gaseous C6HF5 (name: pentafluorobenzene) was studied in PBE0-D3(BJ)//ωB97X-D3(BJ) (remark: not checked against measurements), where its anion vertical detachment energy equals 1.46 eV.
gaseous CF3CH=CHCF3 (name: (E)-1,1,1,4,4,4-hexafluoro-2-butene) was studied in CCSD(T)//ωB97X-D3(BJ) (remark: not checked against measurements), where its anion vertical detachment energy equals 1.06 eV.